At the PET-OMAD-S+D3(BJ) (machine-learned potential) level, cubic antiperovskite lithium oxychloride (+2.25% biaxial strain in the (111) plane) shows a ΔE vs. the undeformed cell of 4.823 meV per atom and an average in-plane stress (tensile positive) of 3.099 GPa.
According to DFT-HSE06, SnSi11 (space group Cm) (at 4 GPa) (remark: doubtful: the step to a band edge, which was taken from another method's bands, may not hold here) has a calculated direct band gap of 0.541 eV.
At the DFT-PBEsol level, Ge1 O5 W1 (space group Amm2, #38) shows a mean atomic volume of 12 Å^3/atom.
At the DFT (LDA) level, Ge1 O6 Si2 (space group C2, #5) (+1.5% biaxial strain in the (100) plane) (remark: doubtful) shows a hole effective mass (harmonic mean over directions) of 3.687 m0.